Calculated properties

tetragonal WSi [P4/nmm]
functional: TPSS
cell volume per atom: 13.9 Å³/atom

AgAuZnGeSe4 [I-4]
functional: MS0
computed Eg: 0.00 eV